triclinic Sr4Ca4Mg3Ag [P1] by PET-OMat-S (machine-learned potential) => G_VRH 6.53 GPa, Hill Young's modulus E_H 17.52 GPa, Γ-point frequency of the computational cell's topmost phonon branch 199.0 1/cm, Poisson's ratio ν_H in the Hill approximation 0.342, aggregate compressional wave velocity V_P 3.345 km s⁻¹, transverse wave speed c_T in a polycrystalline solid 1.641 km s⁻¹
hexagonal Hf4CuGaC2 [P-6m2], Zn_Cu, substitution level 1/4 by MS0 (remark: doubtful: it includes the strain energy of another functional's geometry) => ΔE_sub -0.34 eV
hexagonal Ca3InN3 (0001) [P63/m], t_film = 5.0 Å by DFT (r2SCAN) => CBM depth below vacuum 2.69 eV
tetragonal SrLa4Se5 (110) [I4/mmm], t_film = 6.0 Å by HSEsol (remark: doubtful: it includes the strain energy of another functional's geometry) => surface energy per unit area 0.54 J/m²
trigonal Cs2MgCrH6 [P-3m1], neutral V_Cs, 30-site supercell, all Δμ = 0 relative to the elemental phases by hybrid DFT (HSE06) (remark: doubtful: it includes the strain energy of another functional's geometry) => ΔE_f 1.28 eV
Pt7Ni2 [P-31m], Au substituting for Ni, 1 in 6 by r²SCAN+rVV10 => near-Fermi-level density of states (DOS, window half-width ≈ 0.4 eV) 0.941 states/eV per atom, spin polarization near the Fermi level -25.49 %, cell spin magnetic moment 11.3 μ_B, maximum spin magnetic moment on a single atom 1.244 μ_B
Rb2PdSe2 [Immm], neutral Rb vacancy, 35-atom cell by DFT (r2SCAN) => average nearest-neighbor outward relaxation at the defect site -0.031 Å, maximum atomic displacement in the host lattice 0.359 Å
hexagonal Sc10In3Sb3 [P-62m] by AM05 => near-Fermi-level density of states (DOS, window half-width ≈ 0.4 eV) 0.858 states/eV per atom
Ti2NbSn [Cmcm] by MACE-MPA-0 (machine-learned potential) => cell volume per atom 18.0 A^3/atom
monoclinic ZrBrCl [P21/m], two-dimensional (2D) nanosheet, 1-layer by mBEEF => computed minimum vertical band gap 0.731 eV
tetragonal PdIn2 (100) [I4/mcm], t_film = 9.8 Å by DFT (r2SCAN) => near-Fermi-level density of states (DOS, window half-width ≈ 0.2 eV) 0.367 states/eV per atom
tetragonal LaRh4Ge2 (001) [P42/mnm], t_film = 9.7 Å by hybrid DFT (HSE06) => electron work function 4.02 eV
Co2FeAl [Fm-3m], Mn substituting for Co, 1 in 16 by r²SCAN+rVV10 => ΔE_sub 0.62 eV
monoclinic CsBC2F8 (010) [P21/m], t_film = 7.5 Å by DFT (r2SCAN) => CBM depth below vacuum 0.78 eV
rhombohedral CuInS2 [R3m], neutral V_S (next to 3 Cu and 1 In), calculated in a cell of 28 atoms by DFT (r2SCAN) => average nearest-neighbor outward relaxation at the defect site 0.075 Å, maximum atomic displacement in the host lattice 1.268 Å
TiNbVSn [F-43m], (110) surface, 9.1 Å film by DFT-PBEsol => near-Fermi-level density of states (DOS, window half-width ≈ 0.2 eV) 0.871 states/eV per atom, spin polarization near the Fermi level 1.55 %, maximum spin magnetic moment on a single atom 1.169 μ_B